Simulation summary

r²SCAN gives Ni1 Pt4 (001) (space group C2/m) (slab: large) a ΔE_H* (r2SCAN) of -0.33 eV, a ΔE_S* (r2SCAN) of -1.26 eV and a hydrogen adsorption energy minus sulfur adsorption energy with the r2SCAN meta-GGA functional of 0.92 eV.

r2SCAN+rVV10 gives Bi4 K5 S8 Se2 Tl1 (space group R-3m) a net magnetization of 0.00 Bohr magnetons per atom.

r²SCAN gives the (511) surface of CaO2 (space group Pa-3) (remark: may be polar) an E$_{surf}$ of 0.94 J m-2.

r2SCAN+U gives ordered CsFeSn$_{0.125}$Ge$_{1.875}$O$_6$ (space group P1) a shear modulus G of 15 GPa and an E of 39 GPa.